Simulation summary

With r²SCAN, we obtain for a single Pd ↔ Pt site swap in Pt7Pd2Ca2Sr (R-3m) (charge: 0) a formation energy of a pair of neighbouring anti-site defects of 0.36 eV.
Calculations on the point defect H_i in open-framework Si (Si24) (Cmcm) with r2SCAN with HSE06 band edges yield a (+/−) CTL above the VBM of 0.63 eV and a (+/−) CTL below the CBM of 0.41 eV.
Calculations on CuNi3Y4 (001) (Pmm2) (terminated by Y over Ni) with r²SCAN yield a work function of 2.99 eV.
With r²SCAN, we obtain for the (001) surface of VCr2C2 (Cmcm) (ending in VC over Cr and, on the other side, ending in Cr over C) a γ_avg of 2.38 J m⁻² and a mean surface stress (fxx + fyy)/2 (tension positive) of 1.5 N/m.
With r2SCAN+rVV10 with HSE06 band edges, we obtain for the point defect O_i in Ge3Sb2O9 (P63/m) (at the defect's most favorable μ limit) (remark: further charges may be stable) a defect formation enthalpy with the Fermi energy at midgap of 1.71 eV.
Calculations on CoZr2P (001) (P21/m) (terminated by Zr over P) with r²SCAN yield an E_surf of 2.02 J m⁻².
With r2SCAN with HSE06 band edges, we obtain for the point defect Sn_Ga in Ga6Ba2O11 (Pnnm) (Wyckoff position 2c at (0, 0.5, 0), growth conditions giving the defect its lowest formation energy) an E_f(q = +1, EF = E_VBM) of -2.87 eV and an E_f(q = 0, EF = E_VBM) of 1.64 eV.
Calculations on IrNiCoTi (100) (Pmmm) (terminated by CoIr over TiNi) with r²SCAN yield a work function of 4.74 eV.
With r2SCAN with HSE06 band edges, we obtain for the point defect O_i in ordered Ba0.75Sr0.25O (Cmmm) (at the defect's most favorable μ limit) (remark: further charges may be stable) an E_f(q = 0, EF = E_VBM) of 0.83 eV, an E_f(q = -1, EF = E_VBM) of 3.37 eV and an E_f(q = -2, EF = E_VBM) of 4.97 eV.
With r2SCAN+rVV10 with HSE06 band edges, we obtain for interstitial Br in K2SeBr6 (P4/mnc) a (+/0) CTL above the VBM of 1.57 eV, a (+/0) CTL below the CBM of 0.91 eV, a (0/−) CTL above the VBM of 2.00 eV and a (0/−) CTL below the CBM of 0.47 eV.
Calculations on CaSr5O6 (10-1) (C2/m) (terminated by CaSr5O6 over CaSr5O6, from the bulk band edges) with HSE yield an electron affinity χ of -0.21 eV.
Calculations on OsNd2NaO6 (11-3) (P21/c) (terminated by O over 2 O) with r²SCAN (remark: 4f levels left out) yield a position of filled surface states above the valence band edge of 0.57 eV, a surface LUMO depth below the bulk conduction band minimum of 0.14 eV and a direction-averaged surface stress (tensile positive) of 0.4 N/m.
Calculations on the neutral point defect v_O in Mo2TaO8 (Cm) (Wyckoff 2a, (x, y, z) = (0.67, 0, 0.46), O-rich chemical potentials) with r2SCAN+U yield a change in total magnetic moment of 2 μ_B.
Calculations on PtRhCo2 (111) (P4/mmm) (terminated by PtRhCo2 over PtRhCo2) with r²SCAN yield a direction-averaged surface stress (tensile positive) of 2.3 N/m.
With r²SCAN, we obtain for zircon-type VErO4 (110) (terminated by 2 O over ErV) an E_surf of 0.96 J m⁻².
With r2SCAN+rVV10 with HSE06 band edges, we obtain for the point defect F_Se in antimonselite (Sb2Se3) (Wyckoff position 4c at (0.37, 0.25, 0.55)) (remark: further charges may be stable) a ZPL position for hole capture by a center of charge -1 of 0.93 eV, a reorganisation energy λ for hole capture by a centre of charge -1 of 0.58 eV, an avg. phonon energy (h⁺ capture at q = -1) of 10 meV, a lower-bound estimate of the Huang–Rhys parameter S for hole trapping in charge state -1 of 58.2 and a ΔEb (classical, nonradiative hole capture, q = -1) of 0.06 eV.